Simulation summary

HSE06 ΔSCF on r2SCAN geometries run on amorphous form of InGaZnO4, Zn atom (with a share of the trapped electrons; neighbours O at 2.06, 2.16, 2.17 and 2.26 Å; nearest metal Ga at 2.60 Å; 1.94 Å from the defect) at an O vacancy holding one H (charge -1; as H on metal; the missing O was bonded to 2 Ga and 1 Zn; nearest metals Ga at 1.4 Å, Zn at 1.9 Å, Ga at 2.3 Å, Ga at 3.0 Å and Zn at 3.4 Å) (remark: not checked against measurements; a learned potential made the glass; it may ionize in a larger cell; metals trap two of the electrons, and in HSE06 such forms are almost never as stable as charge +1; without the cell's charged background, about 0.2 eV higher per unit of positive charge) finished: Zn 2p BE shift vs. mean Zn BE of the defect-free film = -0.53 eV
HSE06 ΔSCF run on amorphous Al2O3/amorphous In3GaZn2O8 heterostructure, Zn atom (bonded to 3 O at 1.84 to 2.02 Å; 3.5 Å from the defect's centre; 0.3 Å into the amorphous In3GaZn2O8 from the interface) at an In vacancy with added 2 H (charge -1; 2.0 Å into the amorphous In3GaZn2O8 from the interface) in a stack (remark: atoms' shifts narrowly missed their lab check; one small model of the interface) finished: Zn 2p chemical shift from the average binding energy in the bulk-like region of the amorphous In3GaZn2O8 in the absence of the defect = 0.11 eV
LAK ΔSCF on r2SCAN geometries run on amorphous In-Zn-O with In:Zn = 5:1, Zn atom (neighbours O at 1.89, 1.98 and 2.02 Å; H at 1.69 Å; nearest metal In at 2.88 Å; 1.69 Å from the defect) at interstitial H (charge -1; as H on metal; nearest metals Zn at 1.7 Å, In at 2.0 Å, Zn at 2.5 Å, Zn at 3.2 Å and In at 3.3 Å) (remark: not checked against measurements; a learned potential made the glass; usually not the lowest form at this charge; without the cell's charged background, about 0.2 eV higher per unit of positive charge) finished: Zn 2p BE shift vs. mean Zn BE of the defect-free film = -0.28 eV
r2SCAN ΔSCF on HSE06 geometries run on amorphous Al2O3/amorphous InGaZnO4 heterostructure, Zn atom (bonded to 3 O at 1.99 to 2.10 Å and 1 Ga at 2.46 Å; 1.8 Å from the defect's centre; 3.9 Å into the amorphous InGaZnO4 from the interface) at an O vacancy (charge 0; 3.9 Å into the amorphous InGaZnO4 from the interface) in a stack (remark: atoms' shifts narrowly missed their lab check; one small model of the interface; includes a wider rearrangement of the stack) finished: Zn 2p binding energy shift with respect to the same atom without the defect = -0.68 eV
HSE06 ΔSCF on r2SCAN geometries run on wurtzite GaN in P63mc, no. 186, Sn_Ga–Zn_Ga center, charge 0, atom: Zn with 4 N at 2.00 to 2.04 Å, part of the defect (remark: such values missed their lab check, which had only other elements) finished: Zn 2p core-level binding energy shift relative to substitutional Zn on the Ga site in charge state -1 = 0.48 eV
HSE06 ΔSCF on r2SCAN geometries run on amorphous In-Zn-O with In:Zn = 1:2, Zn atom (neighbours O at 1.85, 1.90 and 1.91 Å; nearest metal Zn at 3.03 Å), quenched structure 7, no defects (remark: not checked against measurements; a learned potential made the glass) finished: Zn 2p BE shift vs. mean Zn BE of the defect-free film = 0.40 eV
LAK ΔSCF on r2SCAN geometries run on amorphous Ga-Zn-O with Ga:Zn = 1:1, Zn atom (neighbours O at 1.92, 1.95 and 1.97 Å; H at 1.63 Å; nearest metal Ga at 3.09 Å; 1.63 Å from the defect) at an O vacancy holding one H (charge -1; as H on metal; the missing O was bonded to 1 Ga and 3 Zn; nearest metals Zn at 1.7 Å, Zn at 1.9 Å, Ga at 2.2 Å, Zn at 2.6 Å and Ga at 3.2 Å) (remark: not checked against measurements; a learned potential made the glass; metals trap two of the electrons; without the cell's charged background, about 0.2 eV higher per unit of positive charge) finished: Zn 2p BE shift vs. mean Zn BE of the defect-free film = -0.25 eV
HSE06 ΔSCF run on amorphous Al2O3 on amorphous InGa3Zn2O8, Zn atom (bonded to 3 O at 1.98 to 2.23 Å and 1 Ga at 2.56 Å; 1.5 Å from the defect's centre; 6.5 Å into the amorphous InGa3Zn2O8 from the interface) at an O vacancy (charge 0; 6.5 Å into the amorphous InGa3Zn2O8 from the interface) in a stack (remark: atoms' shifts narrowly missed their lab check; one small model of the interface) finished: Zn 2p binding energy shift with respect to the same atom without the defect = -0.29 eV
LAK ΔSCF on r2SCAN geometries run on amorphous In-Ga-Zn-O (In:Ga:Zn = 2:1:3), Zn atom (neighbours O at 1.90, 1.93, 1.95 and 1.98 Å; nearest metal Zn at 2.87 Å), quenched structure 7, no defects (remark: not checked against measurements; a learned potential made the glass) finished: Zn 2p BE shift vs. mean Zn BE of the defect-free film = -0.04 eV
r2SCAN ΔSCF run on amorphous In-Ga-Zn oxide (In:Ga:Zn = 3:2:1), Zn atom (neighbours O at 2.01, 2.02, 2.04, 2.15 and 2.22 Å; nearest metal Ga at 2.96 Å; 3.84 Å from the defect) at an O vacancy (charge +2; the missing O was bonded to 1 In and 2 Ga; nearest metals Ga at 1.7 Å, In at 2.3 Å, Ga at 2.9 Å, Ga at 3.0 Å and In at 3.5 Å) (remark: not checked against measurements; a learned potential made the glass; without the cell's charged background, about 0.2 eV higher per unit of positive charge) finished: Zn 2p BE shift vs. mean Zn BE of the defect-free film = 0.14 eV
HSE06 ΔSCF on r2SCAN geometries run on amorphous In-Ga-Zn-O (In:Ga:Zn = 5:1:3), Zn atom (neighbours O at 2.03, 2.06, 2.08 and 2.13 Å; H at 1.68 Å; nearest metal In at 2.88 Å; 1.68 Å from the defect) at interstitial H (charge -1; as H on metal; nearest metals Zn at 1.7 Å, In at 1.9 Å, In at 2.7 Å, In at 3.3 Å and Ga at 3.3 Å) (remark: not checked against measurements; a learned potential made the glass; usually not the lowest form at this charge; without the cell's charged background, about 0.2 eV higher per unit of positive charge) finished: Zn 2p BE shift vs. mean Zn BE of the defect-free film = -0.07 eV
HSE06 ΔSCF run on amorphous Al2O3 on amorphous InGaZn4O7, Zn atom (bonded to 4 O at 1.96 to 2.13 Å; 4.1 Å from the defect's centre; 1.3 Å into the amorphous Al2O3 from the interface) at C on O's site with added H (charge +7; 2.8 Å into the amorphous InGaZn4O7 from the interface) in a stack (remark: atoms' shifts narrowly missed their lab check; one small model of the interface; includes a wider rearrangement of the stack; an unsure alignment; atoms move off their sites; includes this model's interface dipole) finished: Zn 2p chemical shift from the average binding energy in the bulk-like region of the amorphous InGaZn4O7 in the absence of the defect = 2.00 eV